- monoclinic ZrO2 (P21/c), Mg on Zr's site next to a vacancy of O, charge +1, spin 1/2, on the O site with 3 Zr at a mean 2.09 Å, about C1 symmetry, nucleus: Zr with 7 O at 2.03 to 2.27 Å, 2.21 Å from the atom with the most spin: DD-PBE0 on HSE06 geometries (remark: this charge is never the stable one; the isotropic part lacks core polarization) ⁹¹Zr dipolar hyperfine term T (A∥ = a_iso + 2T) 0.40 MHz